- monoclinic IrSiTe (#14): DFT-r2SCAN E_f -0.5 eV/atom
- monoclinic Sc5SiO5 (#12): DFT-r2SCAN E_f -2.7 eV/atom
- triclinic Fe2B2O5 (#2): r²SCAN+U E_f -2.2 eV/atom
- c-Zr3N4 (I-43d): DFT-r2SCAN E_f -1.7 eV/atom
- monoclinic MnSiO3 (#14): r²SCAN+U E_f -2.7 eV/atom [lab value: MnSiO3 (rhodonite, P-1): formation enthalpy -1320.9 kJ/mol (298.15 K)]
- monoclinic Bi2Co3S2 (#12): r²SCAN+rVV10 E_f -0.2 eV/atom
- monoclinic PtTeSe4 (#12): r²SCAN+rVV10 E_f -0.2 eV/atom
- Ba2LuO4 (I4/mmm): DFT-r2SCAN E_f -3.0 eV/atom
- Mg0.25Cu0.75WO4 (#13), substitutionally disordered alloy: DFT-r2SCAN (remark: The cell didn't keep the structure that is given, since it was strained by 6%, so its values are those of a distorted form) E_f -2.0 eV/atom
- rhombohedral Cr2Sr3O8 (#166): DFT-r2SCAN E_f -2.7 eV/atom
- La1.5Bi0.5Sn2O7 (#227), substitutionally disordered alloy: DFT-r2SCAN E_f -2.5 eV/atom
- W0.95Pt0.05Se2 (#194), substitutionally disordered alloy: r²SCAN+rVV10 E_f -0.6 eV/atom
- β-PtO2 (#58): DFT-r2SCAN E_f -0.6 eV/atom [lab value: PtO2 (phase not stated): formation enthalpy -134 kJ/mol (298 K)]
- LaTi0.25Y0.75O3 (#62), substitutionally disordered alloy: r²SCAN+U E_f -3.8 eV/atom
- CuNbO3F (P-1): DFT-r2SCAN E_f -2.3 eV/atom
- InGdO3 (#206), substitutionally disordered alloy: DFT-r2SCAN E_f -2.7 eV/atom
- Zn2SiO4-III: DFT-r2SCAN E_f -2.2 eV/atom [lab value: Zn2SiO4 (R-3): formation enthalpy -391.3 kcal/mol, or -2.424 eV/atom (298 K)]
- orthorhombic FeBa3O5 (#62): DFT-r2SCAN E_f -2.5 eV/atom
- orthorhombic NiB4O7 (#63): r²SCAN+U E_f -2.4 eV/atom
- Mo0.641W0.359S2 (#160), substitutionally disordered alloy: r²SCAN+rVV10 E_f -1.0 eV/atom
- orthorhombic Ga6Ca5O14 (#36): DFT-r2SCAN E_f -2.6 eV/atom
- Ni0.5Mn0.5WO4 (P2/c), random alloy: r²SCAN+U E_f -2.1 eV/atom
- Pm2GeCl2 (R-3m): r²SCAN+rVV10 E_f -1.9 eV/atom
- Ge-fresnoite (TiBa2Ge2O8) (#100): DFT-r2SCAN E_f -2.7 eV/atom